Simulation summary

the aqueous oxidation of the Ge-Ge bond of Ge(GeH3)(OH)F-GeH3 (a cluster model of germanium) by HO2⁻, 3 further explicit waters, etchant at 1 mol/L, multistep oxidation | ωB97M-V/SMD//B3LYP-D4 (remark: this method missed its lab check; probably too high, as this functional overestimates saddles with a long O-O bond) | electronic energy of the second transition state relative to the separated reactants (Ge-O forms, Ge-Ge breaks and O-O breaks): 3.8 kJ/mol